Computed values

r²SCAN+rVV10 run on SiS3 [P21/c] finished: formation energy per atom = -0.50 eV per atom
r²SCAN+rVV10 run on ordered Sn0.5Ge0.5O2 [I41/a] finished: formation energy per atom = -1.89 eV per atom
r2SCAN run on Cu3Si2B2 [R-3], spin-unpolarized finished: formation energy per atom = 0.17 eV per atom
r²SCAN+rVV10 run on Zn4PF5 [P31m] finished: formation energy per atom = -1.87 eV per atom
r2SCAN run on ScCo2Pt [P4mm] finished: formation energy per atom = -0.54 eV per atom
PBEsol run on Zr2Mn3Si [P63/mmc] finished: formation energy per atom = -0.46 eV per atom
r²SCAN+rVV10 run on Pt2ScInTe5 [P-3m1] finished: formation energy per atom = -0.72 eV per atom
r²SCAN+rVV10 run on HfCr6Te [P4/mmm] finished: formation energy per atom = 0.16 eV per atom